r2SCAN meta-GGA gives ZrCeAs₄ (space group Pmc2₁) a mean atomic volume of 21.1 Å³ per atom.
r2SCAN meta-GGA gives VHf₂BaN₅ (space group Immm) a mean atomic volume of 12.4 Å³ per atom.